Compound, Symmetry, Functional, Shear modulus (VRH average) [GPa], E_Hill [GPa], Elastic stiffness constant C11 [GPa], Elastic stiffness constant C12 [GPa], Elastic stiffness constant C13 [GPa], Elastic stiffness constant C33 [GPa]
scandium hafnium carbide ScHf2C3, No. 164, SevenNet-0 (machine-learned potential), 135.7, 341.1, 411.6, 140.8, 155.1, 383.6